Calculated properties

compound, system, theory, remark, "Cl 2p3/2 binding energy (referenced to the vacuum level of the adsorbate-free surface, calibrated to one measured line) [eV]"
clean amorphous InGaZnO4 surface, "Cl atom (bonded to 2 Zn of the surface) of reacted SiMe3Cl (split into C3H9Si (on O) and Cl (on Zn)), surface coverage 0.86 nm⁻²", PBEsol ΔSCF on r2SCAN+rVV10 geometries, "its lab check passed, but had no case like this; one small patch, and a learned potential made the glass; other products may be lower", 204.64